Computed values

Formula, Case, Functional, Remark, +2/0 CTL referenced to the VBM of amorphous InGaZnO4 [eV]
an O vacancy near the interface of amorphous SiO2 on amorphous InGaZnO4 (model 2), 1.2 Å into the amorphous InGaZnO4 from interface 1, r2SCAN meta-GGA, one site in one model; one charge is only metastable; the glass itself may hold the carrier; the defect moves or rebonds away from this site; a lower state of another sort isn't counted; an unsure charge correction; a lower structure may be missing; the same calculation in HSE06 missed its lab check, 2.36